Calculated properties

| Crystal | Space group | Functional | Result |
|---|---|---|---|
| CdZn2O3 | Cmc2_1 | PBE | E_f -1.26 eV per atom |
| ScInGaAlS6 | R3 | PBEsol | theoretical E_gap 1.53 eV |